Computed values

## Au4Cd2Sn3BiSb2 (space group I-42m, no. 121)
MS1 results
remark: doubtful
D(E) averaged from about 0.4 eV below to about 0.4 eV above E_F: 0.346 states/eV per atom